First-principles data

According to r²SCAN0, SrHfO3 (Pnma) has a magnetic moment of 0.00 μ_B/atom.
According to the study of adsorption in HSE06+D4 (starting from r²SCAN's structures), Ge<sub>20</sub>Si<sub>3</sub>(210) (Pm-3n, cubic) (slab: large) (remark: at this coverage) has a hydrogen adsorption energy E<sub>ads</sub> at the HSE06-D4 level of -0.66 eV.
At the r²SCAN+rVV10 level, Sr<sub>24</sub>YSi<sub>7</sub>O<sub>8</sub> (Pm, monoclinic) (remark: the magnetic order is undecided) shows a highest magnetic moment on any atom of 1.13 μB, a saturation magnetisation μ_0M_s of 0.06 T and an absolute spin polarisation at the Fermi level of 69 %.
According to DD-RSH-CAM with spin-orbit coupling, sphalerite ZnTe has a calculated excess of the smallest direct bandgap over the fundamental bandgap at the DD-RSH-CAM level of 0.00 eV.
At the r²SCAN level, Hf<sub>5</sub>Ti<sub>2</sub>N<sub>8</sub> (Cmcm, orthorhombic) shows a heat of formation of -1.90 eV atom⁻¹.
At the r²SCAN level, RbCdAs (P6<sub>3</sub>/mmc, hexagonal) shows an ε<sub>∞</sub> (r2SCAN) of 13.90.
According to r²SCAN+U, Lu<sub>2</sub>Ni<sub>2</sub>O<sub>7</sub> (Fd-3m, cubic) has a shear modulus μ of 125 GPa and a Young's modulus E of 316 GPa.
At the r²SCAN level, SrNdAlGeO<sub>6</sub>(112) (C2/c, monoclinic) shows a specific surface energy of 1.51 J/m2.